Calculated properties

According to DFT (r2SCAN), α-Ga2O3 (R-3c) with Ti on 1.56% of the Ga sites (6.5×10²⁰ cm⁻³) (periodic array of neutral dopants, at the undoped r2SCAN lattice, site symmetry 1, no spin-orbit coupling) (remark: not checked against measurements; another form is close in energy, and other methods may prefer it; one dopant per cell can't show mixed charge states; dopant states pin the Fermi level, so the carrier count is an estimate) has a number of free electrons per dopant atom of 0.12.
According to rev-vdW-DF2, the band of the Si-O stretch of O bonded to Hf and Si (mixed with the Hf-O stretch of O bonded to Hf and Si; one mode per cell) at the reacting site after the step Hf-O-H* + AlMe3 → Hf-O-AlMe2* + CH4 (earlier: HfCl4 binds at O-H and loses Cl as HCl, then H2O replaces the grafted group's Cl with OH, releasing HCl (three times)) on α-cristobalite SiO2(101) with 4.9 single silanols per nm² (1.6 nm² cell) (remark: the product may have lower forms) has an average interatomic distance in the bonds that stretch of 1.627 Å.
At the r2SCAN ΔSCF level, Al on C's site next to Si on C's site in C in Fd-3m (charge +1, atom: Al with 9 C at 1.78 to 2.17 Å and 1 Si at 2.22 Å, part of the defect) (remark: such values missed their lab check, which had only other elements; one k-point can split like atoms by about 0.3 eV) shows an Al 2p XPS chemical shift vs. Al on the C site (q = -1) of 5.27 eV, an Al 2p BE shift due to initial-state effects, relative to the Al-on-C defect at q = -1 of 5.25 eV and a final-state screening term in ΔEB(Al 2p) relative to Al_C(q = -1) of 0.02 eV.
At the RPBE//r2SCAN+rVV10 level, the removal of one surface atom as Au(g) on Au(100) surface carrying 8.9 adsorbed sulfur atoms per nm², with no termination before adsorption (1.34 nm² surface cell) (remark: not checked against measurements; a rebuilt layer, which a real surface needn't reach; an upper bound) shows an energy of removal at the most favourable site found, using surface ligands where any are needed of 2.21 eV.
At the LAK with a full core hole on r2SCAN geometries level, an O atom (neighbours Zn at 1.88 Å (which has 4 O), Zn at 1.95 Å (4 O), Zn at 1.97 Å (4 O), Zn at 2.34 Å (5 O)) in amorphous Ga-Zn oxide (Ga:Zn = 1:5) (defect-free, quenched sample 2, 1 eV broadening, energy scale calibrated to ZnO's measured peak) (remark: not checked against measurements; a learned potential made the glass) shows an oxygen K-edge photoabsorption cross section at peak 1 of 2 of 1.06 Mb and a σ_abs at O K-edge peak 2 of 2 of 0.42 Mb.
According to rev-vdW-DF2, an ordered monolayer of C6H6O (R-OH → RO* + H*, R = phenyl, H* on a surface anion) on clean wurtzite ZnO(10-10) slab (areal density 2.98 nm⁻², 1-molecule supercell) (remark: not checked against measurements) has a reaction energy per molecule relative to the uncoated surface and gas-phase molecules (negative = favorable) of -2.12 eV and a grafting energy per unit area from the vapour onto the ungrafted surface (negative = favourable) of -6.3 eV/nm².
According to DFT (r2SCAN), Hf0.5Zr0.5O2 (polar orthorhombic, No. 29) doped with Sc on 6.25% of cation sites and Cl on 3.12% of anion sites (stress-free, single Hf15Zr15Sc2O62Cl2 special quasirandom structure, collective polarization reversal through the Pbcm intermediate with oxygen crossing the cation planes) (remark: not checked against measurements) has a barrier height for polarization switching of 134.4 meV per formula unit, an energy of the switched state referenced to the as-built state, dopants staying on the same sites of 2.7 meV per formula unit and a Psp (half the switching charge along c) of 64.5 μC/cm².
At the optB88-vdW on rev-vdW-DF2 geometries level, an ordered monolayer of the thiol C6H5F9S (R-SH → RS* + ½ H2, R = 1H,1H,2H,2H-perfluorohexyl) on bare Co(0001) substrate (remark: not checked against measurements; a small difference, which magnifies errors) shows a grafting energy per additional molecule between grafting densities of 2.72 and 3.17 nm⁻² (negative = favourable) of -2.7 eV and a grafting energy per additional molecule between grafting densities of 3.17 and 3.81 nm⁻² (negative = favourable) of -2.7 eV.
According to hybrid DFT (HSE06), the H_i-Ca_Ga complex in monoclinic Ga2O3 (charge +1, spin 1/2, on the Ga site with 6 O at a mean 2.00 Å, about C1 symmetry, nucleus: H with 1 O at 1.00 Å, part of the defect, 4.24 Å from the atom with the most spin) has an isotropic hyperfine constant a of the ¹H nucleus of 0.00 MHz, a T(¹H) (A∥ = A_iso + 2T) of 0.88 MHz and a Voronoi spin population of the atom of 0.000 electrons.
At the r2SCAN+rVV10 level, MgCp2 adsorbed on hydroxylated monoclinic HfO2(001), with 7.6 bridging OH per nm² (non-dissociative adsorption, θ = 0.95 nm⁻²) (remark: partly dissociated, with a bond stretched by over 18%) shows a substrate deformation energy E_def,sub of 0.76 eV, an adsorbate preparation energy of 1.83 eV, an interaction energy of the deformed adsorbate and surface of -3.82 eV and a nonlocal correlation contribution to the adsorption energy (dispersion) of -0.73 eV.
According to transition-state theory on r2SCAN+rVV10, the reaction Si-Si + H2 → Si-H + H-Si of one molecule with one Si-Si bond in silicon-rich a-SiN:H ([H] = 13 at.%, cell composition Si52N56H16) (one bond of length 2.37 Å picked for a low product, attacked Si linked to 3 N and 1 Si, leaving Si linked to 3 N and 1 Si making 98°, 98° and 117° with the bond) (remark: not checked against measurements; the glass is a bond-switching model; the highest of 2 saddles; no tunnelling or back reaction) has a log10(A/s⁻¹) at 25 °C (ZPE term included in A) of 9.3, a lg k at 400 °C (rate constant k in s⁻¹, reactant molecule already beside the bond) of -13.4, a base-10 logarithm of the per-bond reaction rate in s⁻¹ under equilibrium with the gas phase (p = 1 bar, T = 400 °C) of -18.0, a log10(A/s⁻¹) at 400 °C (ZPE term included in A) of 10.2, a lg k at 900 °C (rate constant k in s⁻¹, reactant molecule already beside the bond) of -3.2 and a base-10 logarithm of the per-bond reaction rate in s⁻¹ under equilibrium with the gas phase (p = 1 bar, T = 900 °C) of -7.6.
At the optB88-vdW//rev-vdW-DF2 level, *NH3 → *NH2 + *H on CH2CHCH2*-precovered Ir(111), 1.9 CH2CHCH2* nm⁻² (surface cell area 1.03 nm²) (remark: the same calculation in rev-vdW-DF2 missed its lab check on clean surfaces' barriers; any barrier to entering the layer is left out) shows a transition-state energy relative to the gas-phase reactant of 0.23 eV.
At the DFT (PBEsol) level, Sc diffusion along the (11-21)[1-100] symmetric tilt grain boundary in hcp Ru (remark: the same calculation in r2SCAN missed its lab check) shows a substitutional Sc energy relative to the most stable Sc site there of 0.00 eV and a ΔE(Sc_Ru–V_Ru) vs. the lowest-energy Sc configuration there of 1.48 eV.
According to DFT (r2SCAN), cubic Y2O3 in Ia-3 (cubic bixbyite, relaxed uniaxial tension in the [110] direction) (remark: not checked against measurements) has an engineering tensile strain at peak stress of 17.5 %.
According to ωB97M-V/SMD//B3LYP-D4, TS3 for Si-Ge bond rupture in SiH(OH)2-GeH3, a cluster representing SiGe, by HF together with H3O⁺ in aqueous solution (3 further explicit waters, etchant at 1 mol/L, its parts already together, associative path; at this point: 2 H transfers) has a net atomic charge of the silicon centre from intrinsic atomic orbitals of 1.75 e and a net atomic charge of the leaving Ge from IAO population analysis of -0.17 e.
At the DFT (r2SCAN) level, Ag_Sc in cubic ScAl in Pm-3m shows a QTAIM atomic charge q(Ag) of -1.10 e, a magnetic moment on the Ag atom of 0 μ_B, a defect relaxation volume of -4.5 Å^3, a shortest Ag-Al interatomic distance of 2.80 Å and a shortest Ag-Sc interatomic distance of 3.35 Å.
According to rev-vdW-DF2, the band of the O-H stretch of OH bonded to Ga (one mode per cell) at the reacting site before the step O-SiH3* + H2O → O-SiH2(OH)* + H2 (earlier: SiH3(NiPr2) binds at O-H and loses NiPr2 as HNiPr2) on a-InGaZnO4 terminated by OH at an areal density of 6.9 nm⁻² (cell area 1.2 nm²) (remark: one small patch, and a learned potential made the glass) has an average interatomic distance in the bonds that stretch of 0.973 Å.
According to HSE06 on r2SCAN geometries, a Zn atom (with a share of the trapped electrons; neighbours O at 2.01 and 2.05 Å; nearest metal Zn at 2.43 Å; 2.66 Å from the defect) at interstitial H (charge -1; as a hydroxyl; nearest metals Ga at 2.5 Å, Zn at 2.6 Å, Ga at 2.7 Å, Zn at 2.7 Å and Zn at 2.7 Å) in amorphous Ga-Zn oxide (Ga:Zn = 1:2) (remark: such values missed their lab check; a learned potential made the glass; metals trap two of the electrons, and in HSE06 such forms are almost never as stable as charge +1) has a C_Q(⁶⁷Zn) of 34.5 MHz and an electric-field-gradient (EFG) asymmetry η of 0.27.
At the r2SCAN+rVV10 level, an epitaxial Nb film lattice-matched in plane to bare cubic TaN(100) (θ = 1 ML) (remark: depends on the slab's thickness, as the crystal is unstable; includes a change of the substrate itself; a soft, vacancy-free slab, unlike the real crystal) shows a mean Bader charge per first-layer atom of 0.31 e and an absolute Hirshfeld spin moment per atom of the top layer of 0.23 μ_B.
According to rev-vdW-DF2//r2SCAN+rVV10, the etch step (*N)2(*NH)Zr(NH2) + HF(g) + H2O(g) → (*N)2(*NH)ZrF + H2O(g) + NH3(g) (HF replacing NH2, with H2O as the proton's relay; Zr in place of the reacting Si atom; the site also has a dative bond to *NH) on (0001) face of beta-Si3N4 carrying 6.0 NH2 and 6.0 NH groups per square nanometer (1.50 nm² surface cell) (remark: r2SCAN+rVV10 missed its lab check on barriers; a barrierless path may exist; a higher saddle may lie on the way; the saddle covers only a later part of the step; the saddle may be that of another motion) has an activation barrier from an intermediate of 0.31 eV, a ΔE‡ measured from the separated reactants of -2.11 eV and an overall reaction barrier, taken as the greatest climb from any state to a later one on the energy profile including desorption of 1.04 eV.
At the hybrid DFT (HSE06) level, the F_i-Be_Si complex in 4H-SiC in P63mc (4H polytype, Si(h) site, q = 0, S = 1/2, symmetry ~Cs) shows a summed spin population Σρ(Be) of 0.04 electrons, a summed spin population Σρ(C) of 0.89 electrons, a summed spin population Σρ(F) of 0.03 electrons and a summed spin population Σρ(Si) of 0.04 electrons.
According to hybrid DFT (HSE06), Zr on Al's site next to a vacancy of Al in wurtzite AlN in P63mc (charge 0, spin 1, about Cs symmetry) has a summed spin population Σρ(Al) of 0.02 electrons, a summed spin population Σρ(N) of 1.98 electrons and a summed spin population Σρ(Zr) of 0.00 electrons.
According to DFT (r2SCAN), a V_O–H complex near the m-HfO2(001)/a-SiO2 interface (defect depth 2.5 Å from interface 1, host m-HfO2) (remark: one site in one model; the passivant doesn't stay bonded at the defect; its depth differs with its charge; not checked against measurements) has a binding energy (positive if bound) relative to interstitial H 4.7 Å into the monoclinic HfO2 (Fermi level at the VBM of monoclinic HfO2) of 0.48 eV.
According to DFT (r2SCAN), Ag_Al at the Σ5 (310)[001] STGB of CsCl-type RhAl (solute swapped for an Al atom 1.3 Å from the plane of the boundary, one per 0.84 nm² of boundary area) (remark: not checked against measurements) has an energy of the segregated solute minus that of the solute on a substitutional site in bulk RhAl of -0.58 eV.